DFT results

When the (11-20) surface of PdTe2 in P-3m1 (4.0 Å film) is calculated with PET-OMAD-S (machine-learned potential), the surface energy is 0.65 J m-2.
We ran HSE06 on a neutral vacant S site (Va(S)) (next to 1 Hf and 2 Sn) in a sheet of Hf₂SnS₆ (27-atom host supercell) (remark: doubtful) and found that its E_vac − E_CBM is 5.02 eV.
When Na₂Cd₃SeS₃ in R3m, No. 160 is calculated with PBEsol, the V/N is 25.3 A^3/atom.
We ran PBE on the (110) face of rutile TiO₂ in P4₂/mnm, No. 136 (t_film = 6.5 Å) and found that its calculated lowest direct bandgap is 2.409 eV. In the lab, bulk TiO2 (rutile, P42/mnm) shows a smallest direct gap of 3.2 eV.
We ran PBE on MgPbCSe in R3m and found that its calculated electronic band gap is 0.00 eV.
When the (010) face of ordered Ga₁.₅Al₁.₅As₁.₅Sb₀.₅Bi in Cm, No. 8 (t_film = 19.2 Å) is calculated with PBE, the surface energy is 0.38 J m-2.
When Ge₄SOSeTe in Pm, No. 6 is calculated with rVV10, the calculated density is 4.716 g cm⁻³, the mean nearest-neighbour (NN) spacing is 2.374 angstrom, the a-axis length is 4.872 angstrom, the lattice constant b is 3.764 angstrom, the lattice constant c is 10.51 angstrom and the β (conventional cell) is 94.96 deg.
When Sb substituting for Te (Sb(Te)) (next to 3 Ti) in a sheet of TiPtSe₂Te₂ (on 1 of 8 sublattice sites) is calculated with PBE (remark: doubtful: it includes the strain energy of another functional's geometry), the substitution energy is 0.81 eV.